Within rev-vdW-DF2, CH₂CH₂CO* + O* -> CHCH₂CO* + OH* on Ir (100) (remark: not checked against measurements) is found to have a ΔE_r (each adsorbed species calculated separately) of -0.27 eV.
the aqueous equilibrium [Zn(C10H12N2O8)]²⁻ + H2O ⇌ [Zn(C10H12N2O8)(OH)]³⁻ + H⁺ (ligand, in any protonation state: ethylenediaminetetraacetate) was studied in ωB97M-V/C-PCM//B3LYP-D4 with no outer waters and a literature proton hydration energy (remark: the same calculation in ωB97M-V/SMD missed its lab check), where its ionisation constant pKa at 25 °C equals 22.8.
The reaction Co* + N2H4(g) → Co(N2H4)* at the added Co atom (originally bonded to 4 Cl) on (10-14) CoCl₂ with one additional CoCl₂ unit (1.49 nm² cell) was studied in RPBE//r²SCAN+rVV10 (remark: not checked against measurements; its electronic state is in doubt), where its energy change on ligand uptake equals -1.25 eV.
The etch step (*Ge)2(*GeF)GeF + HCl(g) → (*Ge)2GeClF + *GeHF (HCl breaking the Ge-Ge dimer bond) on Ge(100)-2×1 with the dangling bond of every dimer atom saturated by one F (1.28 nm² cell) was studied in HSE06-D3(BJ)//r²SCAN+rVV10 (remark: r2SCAN+rVV10 missed its lab check on barriers), where its E_act (adsorbed reactants → TS) equals 1.15 eV, its E_TS (relative to separated reactants) equals 0.86 eV, its back-reaction barrier equals 1.82 eV and its E_a,overall (largest value of later-state energy minus earlier-state energy) equals 1.15 eV.
SiH₃SiHSiH₃ on the Si-terminated CoSi₂(111) surface bearing 0.7 1,4-diisopropyl-1,4-diazabutadiene ligands per nm² (1.49 nm² cell, iPr-dad: 1,4-diisopropyl-1,4-diazabutadiene) was studied in rev-vdW-DF2 (remark: a pose with a barely broken bond is lower; an adsorbed state may be short-lived), where its shortest Si–Co bond length between adsorbate and surface equals 2.36 Å, its shortest Si_ads–Si_surf distance equals 2.83 Å, its length of the longest Si-H bond within the adsorbed species equals 1.52 Å and its adsorbate Si–Si bond length equals 2.38 Å.
the gas-phase ligand exchange Rh(hfac)(CO)2 + SiH2Cl2 → RhCl(CO)2 + SiH2ClOC(CF3)(CHC(CF3)(O)) (hfac: hexafluoroacetylacetonate) was studied in ωB97M-V//ωB97X-D3(BJ), where its Eckart tunneling correction factor for the highest transition state at 100 °C equals 1, its Eckart tunneling correction factor for the highest transition state at 200 °C equals 1, its Eckart tunneling correction factor for the highest transition state at 300 °C equals 1 and its Eckart tunneling correction factor for the highest transition state at 400 °C equals 1.
bond cleavage in TiBr₄* giving TiBr₃* + Br* on Si-terminated C54-TiSi₂(111) after preadsorption of 5.9 I atoms nm⁻² (1.36 nm² cell) was studied in RPBE//rev-vdW-DF2 (remark: the layer has a lower arrangement that the search missed; the layer rearranges into a higher form than its reference, and a lower one may exist; any barrier to entering the layer is left out; only an estimate, as no saddle converged), where its saddle-point energy with respect to the gaseous reactant equals 1.04 eV.
NaCl-type AlN with 4.17% Mg and 4.17% Ge substitution on the cation sublattice (stress-free, one quasi-random Al44Mg2Ge2N48 cell) was studied in DFT (r2SCAN) (remark: not checked against measurements), where its lattice parameter a equals 4.055 Å.
the Si₂H₆* + Cl* → SiH₃SiH₂* + HCl* step on Si-terminated Mo₃Si(110) bearing a Cl precoverage of 8.9 atoms per nm² (1.35 nm² cell) was studied in r²SCAN+rVV10//rev-vdW-DF2 (remark: the same calculation in rev-vdW-DF2 missed its lab check on clean surfaces' barriers; an adsorbed state may be short-lived; the layer rearranges into a higher form than its reference, and a lower one may exist; the barrier may be too high, as the path starts above the reactants' lowest state; the surface itself rearranges), where its ΔE‡ from the separately adsorbed reactants equals 1.85 eV.
The band of the bend of OH bonded to two Hf (the 2nd highest in wavenumber of 4 such; 2 modes per cell) at the reacting site after the step (O)2HfCl2* + H2O → (O)2HfCl(OH)* + HCl (earlier: HfCl4 binds at O-H and loses Cl as HCl, then the grafted group loses Cl as HCl to another O-H) on OH-covered monoclinic HfO₂(-111) (2.3 terminal OH nm⁻², 2.3 bridging OH nm⁻²) (1.3 nm² cell) was studied in DFT (PBEsol) (remark: such values missed their lab check in r2SCAN+rVV10; the product may have lower forms), where its intensity-weighted average harmonic wavenumber equals 1023 cm^-1.
Within PBEsol on r²SCAN geometries, Fe on Al's site in Ru2Al3 in I4/mmm (the lowest of the inequivalent sites) (remark: not checked against measurements) is found to have a defect formation energy of dissolved Fe, chemical potentials fixed by bulk Fe and bulk Al of 1.59 eV.
Within PBEsol ΔSCF on r²SCAN+rVV10 geometries, a C atom (in C9H21O3Ti; bonded to 3 H and C; one of 6 alike) of the adsorbed product of the step O-H* + Ti(OiPr)4 → O-Ti(OiPr)3* + iPrOH on hydroxylated (0001) surface of wurtzite ZnO with 5.6 bridging OH groups per nm² (coverage 0.92 per nm²) (remark: its lab check passed, but had no case like this; the slab has an unscreened polarization field; the slab's own field lowers the top's lines by roughly 0.2 eV against the substrate's; the product may have lower forms) is found to have a C 1s BE (vs. E_vac of the adsorbate-free surface, one-point calibration to experiment) of 287.81 eV.
the reaction MoO2(acac)2* → MoO2(CH3C(O)CC(CH3)O)(acac)* + H* on Mo(110) precovered with 24.0 B per nm² (1.75 nm² cell, acac: acetylacetonate) was studied in harmonic transition-state theory on RPBE//rev-vdW-DF2 (remark: a ligand has nearly left the adsorbed molecule; the barrier may be too high, as the path starts above the reactants' lowest state; the search may have missed a lower arrangement of the layer; may be too fast, as any rise to the separated fragments isn't counted), where its log10 of the rate constant of the forward reaction in s⁻¹ at 200 °C equals -6.8, its log10 of the rate constant of the forward reaction in s⁻¹ at 300 °C equals -3.3 and its log10 of the rate constant of the forward reaction in s⁻¹ at 400 °C equals -0.9.
the conversion of cyclo[C(CH₃)N(CH₃)SiN(CH₃)]* into SiN(C(CH₃)(NCH₃))(CH₃)* on nickel(111) was studied in RPBE//rev-vdW-DF2, where its transition-state energy relative to the adsorbed reactant equals 0.46 eV.
The reaction (O)2Sn(NMe2)2* + H2O → (O)2Sn(NMe2)(OH)* + HNMe2 (co-reactant's ligand exchange; following O-H* + Sn(NMe2)4 → O-Sn(NMe2)3* + HNMe2 and then O-H* + O-Sn(NMe2)3* → (O)2Sn(NMe2)2* + HNMe2; the grafted Sn is bonded to two O of the surface) on amorphous SiO2 with 4.1 OH per nm² (1.45 nm² cell) was studied in transition-state theory on HSE06-D3(BJ)//r²SCAN+rVV10 (remark: r2SCAN+rVV10 missed its lab check on barriers; one patch of a glass that a learned potential made; the products lie above the transition state), where its common logarithm of the reaction rate in s⁻¹ per open site under 1 Torr of reactant gas at 100 °C equals 3.1, its common logarithm of the reaction rate in s⁻¹ per open site under 1 Torr of reactant gas at 200 °C equals 2.8, its common logarithm of the reaction rate in s⁻¹ per open site under 1 Torr of reactant gas at 300 °C equals 2.5, its common logarithm of the reaction rate in s⁻¹ per open site under 1 Torr of reactant gas at 400 °C equals 2.4, its log10 of the rate constant (s⁻¹) for reaction from the adsorbed state at 100 °C equals 6.7 and its log10 of the rate constant (s⁻¹) for reaction from the adsorbed state at 200 °C equals 7.9.
Within DFT (r2SCAN), an In atom (bonded to 6 O; 2.38 Å from the defect) at an O vacancy (charge +2; the missing O was bonded to 3 In and 1 Ga; nearest metals In at 2.4 Å, In at 2.5 Å, In at 2.5 Å, Ga at 2.5 Å and Ga at 3.2 Å) in non-crystalline In–Ga–Zn oxide with [In]:[Ga]:[Zn] = 1:4:1 (remark: not checked against measurements; a learned potential made the glass; includes a lasting rearrangement of the glass; without the cell's charged background, about 0.2 eV higher per unit of positive charge; with the core hole its sign may differ) is found to have an initial-state In 1s core-level binding energy shift relative to the In average in the defect-free film of -0.18 eV and an initial-state contribution to the In 1s binding energy shift, referenced to the same atom with no defect present of 0.12 eV.
The reaction Pd(NMe2)2* → Pd vacancy + Pd(NMe2)2(g) at a top Pd atom (originally bonded to 4 Cl) on α-PdCl₂, (110) surface (1.55 nm² cell) was studied in r²SCAN+rVV10 (remark: not checked against measurements), where its etch product desorption energy equals 5.82 eV.
A substitutional Cr atom in diamond (C) (charge -1, spin 1/2, about D2d symmetry, nucleus: C with 3 C at 1.50 Å and 1 Cr at 1.78 Å, 1.78 Å from the atom with the most spin, mean of 4 alike) was studied in hybrid DFT (HSE06), where its ¹³C hyperfine tensor eigenvalue with the smallest absolute value equals -16.4 MHz, its principal ¹³C hyperfine coupling constant of intermediate magnitude equals -18.0 MHz, its principal ¹³C hyperfine coupling constant of largest magnitude equals -18.0 MHz and its core spin-polarisation contribution to the ¹³C Fermi contact term equals 4.15 MHz.
A Si interstitial defect in MgZn₇Se₈ in F-43m (an ordered alloy, with the pure elements as reservoirs) was studied in r²SCAN with HSE06 band edges (remark: a lower state may be missing; not checked against measurements), where its midgap formation energy equals 3.75 eV and its equilibrium charge state for a mid-gap Fermi level equals 2 e.
Within DFT (r2SCAN), an O vacancy with added S near the interface of amorphous HfO2 on amorphous InGaZnO4 (0.0 Å into the amorphous HfO2 from interface 1) (remark: one site in one model; a metastable level in HSE06; the glass itself may hold the carrier; the passivant doesn't stay bonded at the defect; includes a wider rearrangement of the stack; the same calculation in HSE06 missed its lab check) is found to have a thermodynamic transition level ε(+5/+4) relative to the valence band maximum of amorphous InGaZnO₄ of 0.68 eV.
Within r²SCAN+rVV10//rev-vdW-DF2, the reaction Al(N(CH3)2)3* → Al(N(CH3)2)2* + N(CH3)2* on Al/Ni-terminated NiAl(110) precovered with 1.2 iPr-amd per nm² (1.64 nm² cell, iPr-amd: N,N'-diisopropylacetamidinate) (remark: the same calculation in rev-vdW-DF2 missed its lab check on clean surfaces' barriers; any barrier to entering the layer is left out) is found to have a saddle-point energy with respect to the gaseous reactant of -1.01 eV.
A Ni dopant on a Ge site in alpha-quartz GeO₂ was studied in hybrid DFT (HSE06) (remark: this charge state isn't settled), where its shortest Ni–O bond length, q = -2 equals 1.91 Å and its off-center displacement of Ni (charge state -2) equals 0.22 Å.
An In atom (bonded to 6 O at 2.08 to 2.41 Å; 2.8 Å from the defect's centre; 0.7 Å into the amorphous InGaZnO4 from the interface) at an O vacancy with added N (charge +5; 1.9 Å into the amorphous InGaZnO4 from the interface) in a stack of amorphous Al₂O₃/amorphous InGaZnO₄ heterostructure was studied in r²SCAN ΔSCF on HSE06 geometries (remark: atoms' shifts narrowly missed their lab check; one small model of the interface; includes a wider rearrangement of the stack; an unsure alignment; atoms move off their sites; the passivant doesn't stay bonded at the defect), where its In 3d BE shift vs. the same atom without the defect equals 1.18 eV.
Within DFT (r2SCAN), hydrogen interstitial (H_i) in amorphous Ga-Zn oxide with Ga:Zn = 1:2 (mean over samples, Fermi level at the conduction band minimum, against ½H2) (remark: a learned potential made the glass; the activation energy is too high, to judge by measurements) is found to have an E_f + E_m (lowest formation energy, long-range migration barrier), q = +1 of 0.38 eV.